Computed values

According to r2SCAN+rVV10, Cs2Te3 (Immm, No. 71) has a total magnetic moment per atom of 0.00 Bohr magnetons per atom.

At the r2SCAN+rVV10 level, TaFeGe (Pnma, No. 62) shows a total magnetic moment per atom of 0.00 Bohr magnetons per atom.

According to r2SCAN, LuTaRu2 (Fm-3m, No. 225) has a total magnetic moment per atom of 0.00 Bohr magnetons per atom.

According to HSE06, BiTiO3Cl (C2/m, No. 12) has a total magnetic moment per atom of 0.00 Bohr magnetons per atom.

According to r2SCAN, Ca7CrZr4O16 (Cm) (remark: the magnetic order is undecided) has a total magnetic moment per atom of 0.14 Bohr magnetons per atom.

According to HSE06, orthoenstatite-type magnesium metagermanate has a total magnetic moment per atom of 0.00 Bohr magnetons per atom.

According to PBEsol, Ga2AlN3 (Imm2, No. 44) has a total magnetic moment per atom of 0.00 Bohr magnetons per atom.

At the r2SCAN level, BaNi10P6 (Pnma) shows a total magnetic moment per atom of 0.00 Bohr magnetons per atom.

According to r2SCAN+rVV10, RuTlSn4 (Cmcm, No. 63) has a total magnetic moment per atom of 0.00 Bohr magnetons per atom.

According to r2SCAN, Fe4CoAl2 (R-3m, No. 166) has a total magnetic moment per atom of 1.58 Bohr magnetons per atom.

At the r2SCAN+rVV10 level, CuNb4Te2Se6 (C2/m, No. 12) (remark: the magnetic order is undecided) shows a total magnetic moment per atom of 0.00 Bohr magnetons per atom.

At the HSE06 level, Bi4Ta2O11 (P-1) shows a total magnetic moment per atom of 0.00 Bohr magnetons per atom.

According to r2SCAN, LaNi3B (Imma) has a total magnetic moment per atom of 0.00 Bohr magnetons per atom.

According to r2SCAN, PbCu16B15Se32 (I-4, No. 82) (remark: the magnetic order is undecided) has a total magnetic moment per atom of 0.01 Bohr magnetons per atom.

According to r2SCAN+rVV10, Sc4SiTe3 (R-3m, No. 166) has a total magnetic moment per atom of 0.00 Bohr magnetons per atom.

At the r2SCAN level, VNi27Si26 (Pm-3m) shows a total magnetic moment per atom of 0.00 Bohr magnetons per atom.